| formula | space group | case | theory | remark | result |
|---|---|---|---|---|---|
| Cu2LaSi2 | Fmmm, #69 | - | MACE-MPA-0 (machine-learned potential) | - | bulk modulus B_0 99 GPa |
| Ag4YLa5 | P4/mmm, #123 | - | SevenNet-0 (machine-learned potential) | - | atomic volume 29.7 Å³/atom |
| Ni2CoMgC | P4/mmm, #123 | - | r2SCAN | - | DOS within ~0.4 eV of E_F 0.602 states/eV per atom |
| α′-Ag3In | Pm-3m | - | SOGGA | doubtful | DOS within ~0.4 eV of E_F 0.307 states/eV per atom |
| Nb2C | Pnma | Mn substituting for Nb (site 2 of 2), 1 in 16 | PBEsol | - | a-axis length 10.76 Å; cell length b 3.064 Å; cell length c 4.911 Å; average distance from the impurity site to the 3 nearest atoms 2.031 Å; lattice volume change on a per-atom basis -2.058 % |
| NaCsPH | P3m1, #156 | (11-20) face, t_film = 10.2 Å | r2SCAN | - | electron affinity χ 1.68 eV |
| Co5Rh3Ir2 | P3m1, #156 | - | MACE-MPA-0 (machine-learned potential) | - | modulus of rigidity (Hill average) 120.0 GPa; aggregate Young's modulus Y (VRH) 312.1 GPa; elastic stiffness coefficient c11 480.7 GPa; elastic stiffness coefficient c12 196.3 GPa; elastic stiffness coefficient c13 149.6 GPa; elastic stiffness coefficient c33 407.7 GPa |
| AlMo4Nb2Ti | R-3m, #166 | (10-10) face, t_film = 6.5 Å | PBEsol | - | work function Φ 4.08 eV |
| GaCoRuMn | F-43m, #216 | (110) face, t_film = 4.1 Å | HISS | - | work function Φ 4.12 eV |
| Al3AuY3Ge2 | P31m, #157 | Lu_Y, 1 of 9 replaced | HSE06 | - | DOS within ~0.4 eV of E_F 0.352 states/eV per atom |
| V2TaNb2C5 | C2/m | - | PBEsol | - | lowest zone-centre optic mode frequency (negative when imaginary) 132.3 cm^-1 |
| Mg4GaSn | P4/mmm | - | HISS | - | DOS within ~0.2 eV of E_F 0.313 states/eV per atom |